monoclinic Rb<sub>2</sub>KIrO<sub>6</sub> [C2/m] by r2SCAN → net moment 0.00 μB per atom
rhombohedral Au<sub>2</sub>IBr [R3] by optB86b-vdW → net moment 0.00 μB per atom